Crystal & Space group & Theory & Remark & Energy of mixing from Ba2GeSe2Te2 and Ba2GeSe2S2 in the P21/m structure [meV/atom] \\
\hline
Ba$_2$GeSe$_2$TeS & Pm, monoclinic & GGA-PBEsol & doubtful: the cell and its end members may not have kept one structure & 17.89 \\